DFT results

1. aminated monoclinic HfO2(001) (bridging NH2: 3.8 nm⁻², bridging OH: 3.8 nm⁻²), C atom (bonded to 2 C and O) of intact adsorbed hexafluoroacetylacetone (enol), coverage 0.95 × 10¹⁴ cm⁻²: r2SCAN+rVV10 (remark: the surface is metastable, as it has a lower form; at best metastable, as a reacted form is lower; a bond of the surface opens) d_min(C–C) 1.34 Å, longest C–C bond length 1.50 Å, C–O bond length 1.34 Å, z coordinate relative to the highest non-hydrogen atom of the slab without adsorbate 2.9 Å
2. Si40O70 model of amorphous SiOₓ with x = 1.75, one He atom, at one cell's bottleneck, in a ring of 7 Si and 7 O atoms, centred 2.07 Å from the nearest atom of the undisturbed glass, closest contact He to O 2.28 Å: transition-state theory on r2SCAN+rVV10 (remark: not checked against measurements; the glass is a bond-switching model; uncertain by an order of magnitude or more; a real film may be far more permeable) log10(P in mol/m/s/Pa) for the given cell, dilute-gas regime, 25 °C -19.9, log10(P in mol/m/s/Pa) for the given cell, dilute-gas regime, 200 °C -17.5, log10(P in mol/m/s/Pa) for the given cell, dilute-gas regime, 400 °C -16.2, log10(P in mol/m/s/Pa) for the given cell, dilute-gas regime, 900 °C -14.9
3. the reactant complex of the gas-phase abstraction Rh(EtCp)(chd) + OH → Rh(cyclo[C(CHCH3)CHCHCHCH])(chd) + H2O, doublet; chd: 1,3-cyclohexadiene: ωB97X-D3(BJ) C–H distance (bond broken in the reaction) 1.10 Å, C–H Mayer BO (bond cleaved in the reaction) 0.94, O-H internuclear distance for the bond formed in going from reactants to products 3.28 Å, Mayer bond order for the oxygen–hydrogen bond established in the course of the reaction 0.00
4. hexagonal La2O3, Ge replacing La adjacent to a La vacancy, charge -2, atom: O with 1 Ge at 1.76 Å and 3 La at 2.53 to 3.06 Å, 1.8 Å from the defect: PBEsol ΔSCF on r2SCAN geometries (remark: such values missed their lab check) O 1s XPS chemical shift vs. the equivalent site in the defect-free crystal 0.72 eV, ΔEB(O 1s) relative to the perfect-crystal O site average 0.85 eV
5. Al2Cu (I4/mcm), freestanding 1.12 nm thick membrane with (101) surface orientation, made, atomic layers: 18, termination: Al on Cu (both surfaces), as-cut outer layer spacing: 0.34 Å, adsorbate: O (ordered, top surface), coverage: 4.3 atoms/nm², temperature: 300 K, current direction: [010]: PBEsol on rescaled r2SCAN geometries (remark: not checked against measurements) ballistic conductance per unit width 7.69 G₀/nm, area-specific ballistic conductance G_bal/A 0.529 ×10¹⁵ S/m², ballistic conductance per unit area relative to bulk 0.555, conductivity normalised by its bulk value at the same constant τ 0.297
6. wurtzite-type ZnO containing Sn at 2.08% of cation sites and charge-balancing cation vacancies at 2.08% of cation sites, stress-free, single Zn46SnO48 special quasirandom structure, collective polarization reversal through the hexagonal-BN-like intermediate: HSE06 on r2SCAN+rVV10 geometries computed energy gap (at the transition state) 2.71 eV
7. conversion of adsorbed SiH4 and adsorbed fluorine into adsorbed SiH3 and adsorbed HF on Si/Ti-terminated Ti5Si3(0001): harmonic transition-state theory on RPBE//rev-vdW-DF2 (remark: the program warned about an electronic state; a lower path, on which other bonds change too, may exist; a much lower path may exist) log10 of the forward rate constant in s⁻¹ at 200 °C, per site at unit coverages -15.1, log10 of the forward rate constant in s⁻¹ at 300 °C, per site at unit coverages -10.1, log10 of the forward rate constant in s⁻¹ at 400 °C, per site at unit coverages -6.5, log10 kb (s⁻¹ per site, unit coverages) at 300 °C 7.0
8. WSi2 (I4/mmm), free-standing 1.14 nm thick (110) film, 5 atomic layers, with 5.6 Cl atoms/nm² adsorbed in an ordered layer on the top face, 300 K, current along [1-1-1]: DFT-r2SCAN (remark: not checked against measurements) ballistic conductance per unit width at E − EF = -0.2 eV 5.72 G₀/nm, ballistic conductance per unit width at E − EF = -0.1 eV 6.41 G₀/nm, ballistic conductance per unit width at E − EF = +0.1 eV 5.60 G₀/nm, ballistic conductance per unit width at E − EF = +0.2 eV 4.98 G₀/nm